DFT results

Calculations on HfSiC2 (space group P3m1) with LAK (remark: doubtful: it includes the strain energy of another functional's geometry) yield a formation energy of -0.17 eV/atom.